- Cs2AgInClF5 (I4mm): r²SCAN mass per unit volume 4.979 g cm⁻³, mean NN distance 2.390 Å, unit-cell parameter a 6.633 Å, c-axis lattice parameter 9.383 Å, mean Cl–neighbor distance (2 nearest neighbors) 2.506 Å, mean F–neighbor distance (2 nearest neighbors) 2.319 Å
- monoclinic CuGaI₃Br (Cm, monoclinic): PBE+D3(BJ) mass per unit volume 5.582 g cm⁻³, mean NN distance 2.670 Å, unit-cell parameter a 13.17 Å, cell parameter along the b axis 3.919 Å, c-axis lattice parameter 6.959 Å, β (conventional cell) 100.3 °
- tetragonal RuNiAl₂ (P4/mmm, tetragonal), (110) surface plane, 6.3 Å thick layer: GGA-PBEsol mean NN distance 2.490 Å, geometric slab thickness excluding atomic radii 4.236 Å, shortest interatomic distance 2.412 Å
- orthorhombic ordered NbAs₀.₅P₀.₅ (Imm2, orthorhombic): optB88-vdW (remark: doubtful) density of states within about 0.2 eV of the Fermi energy 0.208 states/eV per atom, ⟨vF⟩ 2.921 10⁵ m/s
- Hf2TiCN2 (P3m1), neutral Hf-on-Ti antisite (next to 6 N), 36-atom cell, from the pure elements: r²SCAN (remark: doubtful: it includes the strain energy of another functional's geometry) energy of formation -0.32 eV
- tetragonal TaTiC₂ (P4/mmm, tetragonal), (110) surface plane, 10.9 Å thick layer: GGA-PBEsol surface formation energy 1.83 J m-2
- tetragonal ordered W₀.₅Mo₀.₅O₃ (P4mm, tetragonal), neutral V_Mo, simulation box of 32 atoms: GGA-PBEsol average outward movement of the atoms coordinating the defect site -0.150 Å, maximum change in position of a host atom 0.880 Å
- tetragonal ordered InP₀.₇₅Sb₀.₂₅ (I4̄2m, tetragonal): PBE+D3(BJ) single-crystal elastic constant C44 36.22 GPa, Poisson's ratio νH in the Hill approximation 0.295, estimated Vickers hardness (empirical correlation) 4.124 GPa, speed of sound (longitudinal, polycrystalline) 4.332 km/s, aggregate shear-wave velocity VS 2.335 km/s, elastic-constant Debye temperature TD 255.8 K
- ordered PbSe₀.₅S₀.₅, 2D sheet: GGA-PBE calculated Eg 1.39 eV
- wurtzite InSb, (112̄0) surface plane, 4.5 Å thick layer: DFT-LDA mean NN distance 2.749 Å, geometric slab thickness excluding atomic radii 2.887 Å, shortest interatomic distance 2.749 Å
- YTaO4 (P21), (100) surface, 15.3 Å film: HSE06@PBE ionization energy 7.98 eV
- tetragonal SrSn₂Pb (P4/mmm, tetragonal): GGA-PBE V/N 30.2 Å³ per atom